1. Ba3 Cl2 Ga5 K1 Se10 [P1]: HSE06 hybrid DFT computed band gap E<sub>g</sub> 3.37 eV
2. NaInO<sub>2</sub> (sodium indate) [R-3m]: r2SCAN+rVV10 incompressibility 109 GPa